Compound, System, Theory, Remark, "Core-level C 1s binding energy (from the vacuum level of the adsorbate-free surface, calibrated to one measured line) [eV]"
"aminated monoclinic HfO2(001), with 3.8 bridging NH2 and 3.8 bridging OH per nm²", "C atom (in C7H5CoO2; bonded to H, 2 C and Co; one of 5 alike) of reacted CoCp(CO)2 (turned into C7H7CoNO2 (with NH2 from the slab, on Hf)), coverage 0.95 per nm²", HSE06 ΔSCF on r²SCAN+rVV10 geometries, "its lab check passed, but had no case like this; the surface is metastable, as it has a lower form; other products may be lower; less sure, as electrons probably drifted into a level that the hole pulls down", 289.16
α-cristobalite SiO2(101) with 4.9 single silanols per nm², "C atom (in C2H6ClO3Si; bonded to 3 H and O) of the adsorbed product of the step O-SiMe2Cl* + O3 → O-SiMeCl(OOOMe)* (earlier: SiMe2Cl2 binds at O-H and loses Cl as HCl), coverage 0.61 per nm²", r²SCAN ΔSCF on r²SCAN+rVV10 geometries, "its lab check passed, but had no case like this; the product may have lower forms", 292.29